{"compound": "δ-NbNi3(100)", "system": "8.4 Å thick film", "method": "DFT (PBEsol)", "work function Φ [eV]": 4.83}
{"compound": "Ta2GaC", "system": "(10-10) film, about 8 Å thick (on the ordered crystal's own axes), with In for the outermost Ga", "method": "DFT (PBE)", "work function Φ [eV]": 4.17}
{"compound": "VW3(010)", "space_group": "Cmmm", "system": "11.1 Å thick film", "method": "DFT-LDA", "work function Φ [eV]": 5.05}
{"compound": "NbWSe4", "space_group": "Pmmn", "system": "free-standing 2D crystal, 1L", "method": "DFT-LDA", "work function Φ [eV]": 5.61}
{"compound": "TiSTe", "system": "neutral Ti vacancy (V_Ti) in a sheet, supercell of 36 atoms at an in-plane biaxial strain of +1%", "method": "DFT (PBE)", "remark": "doubtful", "work function Φ [eV]": 5.44}
{"compound": "GeSi4C(010)", "space_group": "Imm2", "system": "5.5 Å thick film", "method": "revPBE", "work function Φ [eV]": 4.59}
{"compound": "RhNiAs(100)", "space_group": "P4/nmm", "system": "5.3 Å thick film", "method": "DFT (PBEsol)", "work function Φ [eV]": 4.97}
{"compound": "Co2GaAl2(11-20)", "space_group": "P3m1", "system": "4.0 Å thick film", "method": "DFT (PBE)", "work function Φ [eV]": 4.27}
{"compound": "CaAg2P2(100)", "space_group": "I4/mmm", "system": "4.2 Å thick film", "method": "DFT (PBE)", "work function Φ [eV]": 3.27}
{"compound": "La2Ni2In", "space_group": "P4/mbm", "system": "(100) surface, 3.8 Å film", "method": "DFT (r2SCAN)", "work function Φ [eV]": 2.37}
{"compound": "WGeSi", "space_group": "Cmcm", "system": "(010) surface, 12.1 Å film", "method": "DFT (PBE)", "work function Φ [eV]": 4.29}
{"compound": "Hf2TaC3", "space_group": "I4/mmm", "system": "(001) surface, 13.7 Å film", "method": "DFT (PBE)", "work function Φ [eV]": 3.32}
{"compound": "HfTaNbC3(010)", "space_group": "Imm2", "system": "9.0 Å thick film", "method": "DFT (PBE)", "work function Φ [eV]": 3.60}
{"compound": "HfTi2N3(001)", "space_group": "Immm", "system": "4.6 Å thick film", "method": "RPBE", "work function Φ [eV]": 3.00}
{"compound": "WS2", "system": "P substituting for S in a sheet, 1 in 24", "method": "vdW-DF-cx", "work function Φ [eV]": 5.78}
{"compound": "TiAu4(110)", "space_group": "I4/m", "system": "9.1 Å thick film", "method": "DFT (PBE)", "work function Φ [eV]": 4.76}
{"compound": "CdI2-type FeBr2", "space_group": "P-3m1", "system": "free-standing 2D crystal, layer count 3", "method": "DFT (PBE)", "work function Φ [eV]": 5.11}
{"compound": "PdAs2", "space_group": "Pa-3", "system": "(001) surface, 9.1 Å film", "method": "DFT (PBE)", "work function Φ [eV]": 4.88}
{"compound": "rutile VO2", "space_group": "P42/mnm", "system": "(100) surface, 6.9 Å film", "observed": "VO2 (P21/c): work function = 4.81 eV", "method": "DFT (PBE)", "work function Φ [eV]": 5.74}
{"compound": "Hf2TiC3(110)", "space_group": "I4/mmm", "system": "9.1 Å thick film", "method": "DFT (r2SCAN)", "work function Φ [eV]": 4.09}
{"compound": "NbIrSi(100)", "space_group": "Pnma", "system": "12.8 Å thick film", "method": "DFT (PBEsol)", "work function Φ [eV]": 4.86}
{"compound": "W2MoGe2Si4(010)", "space_group": "C2/m", "system": "6.9 Å thick film", "method": "DFT (PBEsol)", "work function Φ [eV]": 4.38}
{"compound": "NiAs-type PdSb(10-10)", "system": "3.5 Å thick film", "method": "DFT-LDA", "work function Φ [eV]": 5.24}
{"compound": "NiS(001)", "space_group": "Fm-3m", "system": "14.0 Å thick film", "method": "DFT (PBE)", "work function Φ [eV]": 5.11}